Computed values

Calculations on the band of the Si-O stretch of OH bonded to Si (mixed with the bend of OH bonded to Si; motion of the slab's own bonds; the higher in wavenumber of 2 such; 2 modes per cell) at the reacting site after the step O-H* + Hf(MeCp)2Me(OMe) → O-Hf(MeCp)2Me* + MeOH on α-cristobalite SiO2(101) surface with 4.9 single silanol groups per nm² (supercell cross-section 1.6 nm²) with rev-vdW-DF2 (remark: such values missed their lab check in r2SCAN+rVV10; the product may have lower forms) yield an intensity-weighted centroid of the harmonic frequencies of 948 1/cm.

With DFT (PBEsol), we obtain for the band of the bend of CH bonded to two C and Hf (mixed with the C-C stretch of CH bonded to two C and Hf; the 4th highest in wavenumber of 6 such; 2 modes per cell) at the reacting site after the step Si-H* + Hf(MeCp)2Me(OMe) → Si-Hf(MeCp)2(OMe)* + CH4 on Si(100)-(2×1), with one H on each dimer atom (1.2 nm² cell) (remark: the product may have lower forms) an intensity-weighted centroid of the harmonic frequencies of 926 1/cm.